Calculated properties

DFT-r2SCAN predicts that slip by [001] on (100) in tungsten (W) (Im-3m) (remark: not checked against measurements) has a γus (normal relaxation only) of 4007 mJ/m², a u_max/u_slip on the γ-line, with relaxation only perpendicular to the slip plane of 0.5 and a theoretical shear strength from the maximum slope of the γ-surface slip path, with relaxation only perpendicular to the slip plane of 40.41 GPa.
r²SCAN ΔSCF on r²SCAN+rVV10 geometries predicts that a surface Ge atom (bonded to H and 2 Ge, and to Cl of the adsorbate; level with the adsorbate-free surface's top heavy atom) beside reacted Cl2 (split into Cl (on Ge) and Cl (on Si)) on hydrogen-passivated Si0.5Ge0.5(100)-2×1 surface (one H on each dimer atom) (adsorption density 0.82 nm⁻²) (remark: one random arrangement of the alloy; a 3p hole stands in for the 3d one; other products may be lower) has a Ge 3d5/2 core-level binding energy (CLBE, from the surface's pre-adsorption vacuum level, aligned to one measured peak) of 34.47 eV, a Ge 3d5/2 relative binding energy (substrate line set to zero) of 0.84 eV, a Ge 3d5/2 core-level shift excluding final-state screening, relative to the same line of the substrate of 0.52 eV and a final-state component of the Ge 3d5/2 CLS (referenced to the substrate line) of 0.32 eV.